compound  case  theory  remark  result
gas-phase reaction Mo(NMe2)4 + H2O → Mo(NMe2)3(OH) + HNMe2  -  CCSD(T)//PBE0-D3(BJ)  not checked against measurements  enthalpy of reaction at 298 K 2.8 kJ mol⁻¹
gas-phase reaction HCl + cyclo[NHSiH2NHSiH2] → NH2SiH2NHSiH2Cl  second reactant: a molecular model of a silazane ring of two Si; surface modeled: silicon nitride  PW6B95-D3(BJ)//ωB97X-D3(BJ)  not checked against measurements; a structure keeps a stray imaginary mode  ΔH_rxn at 298 K -127.2 kJ mol⁻¹
gas-phase abstraction Ni(acac)2 + H → Ni(CH3C(O)CHC(CH2)O)(acac) + H2  acac: acetylacetonate  PBE0-D3(BJ)//ωB97X-D3(BJ)  the same calculation in ωB97M-V missed its lab check on transition metals' reaction enthalpies; a ground state's spin is unsure  ΔH_rxn at 298 K -37.1 kJ mol⁻¹
gas-phase silylation Pt(MeCp)(CH3)3 + SiH4 → Pt(MeCp)(SiH3)(CH3)2 + CH4  -  PBE0-D3(BJ)//ωB97X-D3(BJ)  not checked against measurements  ΔH_rxn at 298 K -126.5 kJ mol⁻¹
the gas-phase reaction Al(hfac)Cl2 → Al(CF3C(O)CHCO)Cl2 + CF3  hfac: hexafluoroacetylacetonate  optB88-vdW//PBE0-D3(BJ)  not checked against measurements  enthalpy of reaction at 298 K 371.9 kJ mol⁻¹
gas-phase reaction TeH(OSiMe3) → Te + SiMe3(OH)  -  r2SCAN-D4//PBE0-D3(BJ)  not checked against measurements; spin-orbit coupling is treated only roughly  enthalpy of reaction at 298 K 46.3 kJ mol⁻¹
gas-phase reaction AlEt3 + H2S → AlEt2(SH) + C2H6  -  CCSD(T)//PBE0-D3(BJ)  not checked against measurements  enthalpy of reaction at 298 K -133.7 kJ mol⁻¹
exchange reaction MoF5(g) + Zn(C2H5)2(g) → Mo(C2H5)F4(g) + Zn(C2H5)F(g)  -  ωB97M-V//ωB97X-D3(BJ)  not checked against measurements  ΔH_rxn at 298 K -50.9 kJ mol⁻¹; reaction Gibbs energy Δ_rG at 100 °C and 1 bar -50.5 kJ mol⁻¹; reaction Gibbs energy Δ_rG at 200 °C and 1 bar -51.0 kJ mol⁻¹; reaction Gibbs energy Δ_rG at 300 °C and 1 bar -51.6 kJ mol⁻¹; reaction Gibbs energy Δ_rG at 400 °C and 1 bar -52.3 kJ mol⁻¹
the gas-phase reaction MoH2Cp2 → MoH2Cp + Cp  -  RPBE//PBE0-D3(BJ)  not checked against measurements; a ground state's spin is unsure  enthalpy of reaction at 298 K 425.6 kJ mol⁻¹
the gas-phase reaction Ge(OMe)4 + NH3 → Ge(NH2)(OMe)3 + MeOH  -  ωB97M-V//PBE0-D3(BJ)  not checked against measurements  enthalpy of reaction at 298 K 21.0 kJ mol⁻¹; ΔG (298 K, 1 bar) 13 kJ mol⁻¹; ΔG (500 K, 1 bar) 6 kJ mol⁻¹; ΔG (700 K, 1 bar) -3 kJ mol⁻¹
gas-phase reaction MoO2Br2 + Si(OH)(CH3)(OSiH3)2 → MoO(OSi(CH3)(OSiH3)2)(OH)Br2  second reactant: a molecular model of a silanol beside a methyl; surface modeled: a low-k organosilicate  PBE0-D3(BJ)//ωB97X-D3(BJ)  not checked against measurements; the new group bends back onto the metal, which a surface may not allow  ΔH_rxn at 298 K -30.5 kJ mol⁻¹
gas-phase reaction SiH3(NMe2) → SiH4 + MeN=CH2  -  CCSD(T)//PBE0-D3(BJ)  not checked against measurements  enthalpy of reaction at 298 K 131.5 kJ mol⁻¹
gas-phase reaction SeF2 + H2O → SeF(OH) + HF  -  CCSD(T)//PBE0-D3(BJ)  not checked against measurements  enthalpy of reaction at 298 K -22.6 kJ mol⁻¹
exchange reaction Al(C2H5)3(g) + SiH2Cl2(g) → Al(C2H5)2Cl(g) + SiH2ClCH2CH3(g)  -  r2SCAN-D4//ωB97X-D3(BJ)  not checked against measurements  ΔH_rxn at 298 K -96.7 kJ mol⁻¹
gas-phase reaction Al(N(CH3)2)2Cl → Al(N(CH3)2)Cl + N(CH3)2  -  ωB97M(2)//PBE0-D3(BJ)  not checked against measurements  enthalpy of reaction at 298 K 383.9 kJ mol⁻¹
gas-phase reaction AsCl3 + NH3 → AsCl2(NH2) + HCl  -  CCSD(T)//PBE0-D3(BJ)  not checked against measurements  enthalpy of reaction at 298 K 28.9 kJ mol⁻¹